First-principles data

TiSnO<sub>4</sub> (Cm, No. 8), at T = 300 K by r²SCAN → phononic part of the thermal conductivity 9.0 W m-1 K-1, phonon thermal conductivity of the isotopically pure crystal 9.1 W m-1 K-1, phonon thermal conductivity κ<sub>ph</sub> in grains of size 100 nm 5.8 W m-1 K-1, lattice thermal diffusivity 3.3 mm²/s, constant-volume volumetric heat capacity ρc_v 2.72 MJ/(m³ K), heat-capacity-weighted relative anharmonic linewidth (% of phonon frequency) 2.1